We ran HSE06@PBE on the (110) surface of LaOF (space group F-43m) (10.2 Å film) and found that its electron affinity is 0.77 eV. When the D019 Ni$_3$Sn(0001) surface (film thickness 10.6 Å) is calculated with GGA-PBE (remark: doubtful), the density of states within about 0.2 eV of the Fermi level is 0.887 states/eV per atom. When a Fe$_{\mathrm{Mn}}$ center in manganese(II) sulfide (space group R$\bar{3}$m) (1 out of 14) is calculated with GGA-PBE, the lattice constant a is 3.628 Å, the lattice constant c is 8.824 Å, the mean distance from the doped site to its 6 nearest neighbours is 2.523 Å and the change in volume per atom is -0.919 %. We ran GGA-PBEsol on a neutral P vacancy in Co2P (space group I4/mmm) (under +1.5% of biaxial strain in the (001) plane, 24-atom cell) (remark: doubtful) and found that its density of states within about 0.4 eV of the Fermi level is 1.080 states/eV per atom and its spin polarisation near the Fermi level is -28.42 %.